Compound & Space group & Functional & Static relative permittivity \\
\hline
LaAuSn & F-43m & DFT (r2SCAN) & 26.1 \\
NaY3SiS7 & P63 & DFT (r2SCAN) & 15.7 \\
ZnMnWO6 & P42nm & r2SCAN+U and HSE06 & 27.0 \\
NaTl2MoF6 & Fm-3m & r2SCAN+U and HSE06 & 26.5 \\